Within DFT-r2SCAN, the barium rhenium oxide BaReO3 in C2/m, no. 12 is found to have a volume per atom of 17.2 Å³/atom.
the lithium nickel iron oxide LiNi2FeO4 in P2/c, no. 13 was studied in DFT-HSE06, where its volume per atom equals 9.0 Å³/atom.